Computed values

At the r²SCAN level, N on P's site at the In core of the 90° Shockley partial in InP (F-43m) (Burgers vector 1/6⟨112⟩, line along ⟨110⟩, glide plane (111), core structure: glide set, with the double-period reconstruction, one defect per 16.7 Å of line) (remark: this method missed its lab check in Si) shows a binding energy to the dislocation (positive if they attract, charge 0) of 0.43 eV.

At the r²SCAN level, interstitial F at the As core of the 30° Shockley partial in GaAs (F-43m) (Burgers vector 1/6⟨112⟩, line along ⟨110⟩, glide plane (111), core structure: glide set, with its core atoms paired along the line, one defect per 16.0 Å of line) (remark: this method missed its lab check in Si; includes the potential of a charged line, which depends on the cell) shows a binding energy to the dislocation (positive if they attract, Fermi level 0.1 eV above the valence band) of 1.14 eV and a binding energy to the dislocation (positive if they attract, Fermi level 0.65 eV above the valence band) of 1.14 eV.

According to HSE06 on r2SCAN geometries, O substituting for As at the As core of a 90° Shockley partial in cubic boron arsenide (F-43m, #216) (Burgers vector 1/6⟨112⟩, line along ⟨110⟩, glide plane (111), core structure: glide set, with the double-period reconstruction, one defect per 13.5 Å of line) (remark: the same calculation in r2SCAN missed its lab check in Si; includes the potential of a charged line, which depends on the cell; an electronic state is unsure) has a binding energy to the dislocation (positive if they attract, Fermi level 46% of the way up the gap, charge -1 at the core and 0 in the bulk) of 3.62 eV and a binding energy to the dislocation (positive if they attract, charge -1) of 3.76 eV.

According to dielectric-dependent r2SCAN hybrid on r2SCAN geometries, O_i at the 30° Si-core Shockley partial in the basal plane of hexagonal silicon carbide (P63mc, #186) (4H polytype, Burgers vector 1/3⟨1-100⟩, line along ⟨11-20⟩, glide plane (0001), core structure: glide set, with its core atoms paired along the line, one defect per 12.3 Å of line) (remark: the same calculation in r2SCAN missed its lab check in Si) has a binding energy to the dislocation (positive if they attract, charge 0) of 2.72 eV.

At the HSE06 on r2SCAN geometries level, substitutional Hf on the Ge site at the Lomer dislocation core in cubic germanium (Fd-3m, #227) (Burgers vector 1/2⟨110⟩, line along ⟨110⟩, glide plane (001), core structure: 5/7 ring, one defect per 16.1 Å of line) (remark: the same calculation in r2SCAN missed its lab check in Si; may be much too strong, as the cell's other dislocations add to the shear; an electronic state is unsure; the crystal between the cell's cores is strongly sheared) shows a binding energy to the dislocation (positive if they attract, Fermi level 0.05 eV above the valence band) of 1.36 eV and a binding energy to the dislocation (positive if they attract, Fermi level 0.14 eV above the valence band) of 1.36 eV.

At the RPBE on PBEsol geometries level, the Ta interstitial at a ⟨100⟩ edge dislocation in cubic tantalum (Im-3m, #229) (Burgers vector ⟨100⟩, line along ⟨011⟩, glide plane (011), one defect per 9.3 Å of line) (remark: the same calculation in r2SCAN missed its lab check; may not be converged with the cell's size) shows a binding energy to the dislocation (positive if they attract) of 5.04 eV.

At the dielectric-dependent r2SCAN hybrid on r2SCAN geometries level, vacancy-type Frank partial with interstitial Ti at its core, in cubic silicon (Fd-3m, #227) (Burgers vector 1/3⟨111⟩, line along ⟨110⟩, fault plane (111), core structure: 5/7 ring, with every atom fourfold, one defect per 15.4 Å of line) (remark: the same calculation in r2SCAN missed its lab check) shows a binding energy to the dislocation (positive if they attract, charge +1) of 0.61 eV.

According to HSE06 on r2SCAN geometries, S-site O at the 30° Zn-core Shockley partial in cubic zinc sulphide (F-43m, #216) (Burgers vector 1/6⟨112⟩, line along ⟨110⟩, glide plane (111), core structure: glide set, unreconstructed, one defect per 15.2 Å of line) (remark: the same calculation in r2SCAN missed its lab check in Si) has a binding energy to the dislocation (positive if they attract, charge 0) of 0.31 eV.

At the r²SCAN level, Co_Ga at the perfect basal screw dislocation in hexagonal gallium nitride (P63mc, #186) (Burgers vector 1/3⟨11-20⟩, line along ⟨11-20⟩, core structure: shuffle set, in the middle of a six-membered ring, one defect per 12.7 Å of line) (remark: this method missed its lab check in Si) shows a binding energy to the dislocation (positive if they attract, charge -1) of 0.69 eV, a binding energy to the dislocation (positive if they attract, charge +1) of 0.80 eV and a binding energy to the dislocation (positive if they attract, charge 0) of 0.66 eV.

According to r²SCAN, Fe_Al at the perfect basal screw dislocation in hexagonal aluminum nitride (P63mc, #186) (Burgers vector 1/3⟨11-20⟩, line along ⟨11-20⟩, core structure: shuffle set, in the middle of a six-membered ring, one defect per 12.4 Å of line) (remark: this method missed its lab check in Si) has a binding energy to the dislocation (positive if they attract, Fermi level 0.28 eV above the valence band) of 1.06 eV and a binding energy to the dislocation (positive if they attract, Fermi level 4.6 eV above the valence band) of 1.56 eV.